Calculated properties

[HSE06] InYN2 (space group P3m1, trigonal) (remark: doubtful: it includes the strain energy of another functional's geometry): relative energy E_rel (reference: P-3m1 ordering) = -10.31 meV atom⁻¹
[rigid-ion Morse (force field)] ZnMgO2 (space group R-3m, rhombohedral): relative energy E_rel (reference: P-3m1 ordering) = -0.315 meV atom⁻¹